compound; case; functional; remark; pre-modification mean ICOHP of the Al-Al back bonds that survive, at surface Al that becomes bonded to 1 added Cl [eV]; post-modification mean ICOHP of surviving Al-Al back bonds at surface Al bonded to 1 added Cl [eV]
Cl-adsorbed Al(110) (θ = 1.1 Cl/nm², initially adsorbate-free surface); simulation cell with a 0.90 nm² cross-section parallel to the surface; r2SCAN+rVV10; from a provisional projection; -2.21; -1.92